Computed values

low-density a-SiO<sub>2</sub>, one HCl molecule, diffusion bottleneck of a single cell, in an Si8O8 ring, centered 2.35 Å from the closest atom of the guest-free glass, closest contact d(H–O) = 1.83 Å by transition-state theory on r2SCAN+rVV10 (remark: not checked against measurements; the glass is a bond-switching model; may hold only below about 10^5 Pa; the top is approximate, as no saddle converged; uncertain by an order of magnitude or more; a real film may be far more permeable) → log10 of that cell's dilute-gas permeability in mol/(m s Pa) at 25 °C -27.5